First-principles data

[r2SCAN] Ti2GaN (space group P6_3/mmc, no. 194), -0.8% strain applied along the [1-100] axis: mean transverse strain ε_trans = 0.178 %